formula & symmetry & system & theory & strain energy [meV/atom] & mean in-plane stress (negative in compression) [GPa] \\
\hline
Al$_3$P$_2$As & P3m1, No. 156 & biaxial ε$_∥$ = -0.8%, (0001) plane & GFN1-xTB (tight binding) & 1.298 & -1.233 \\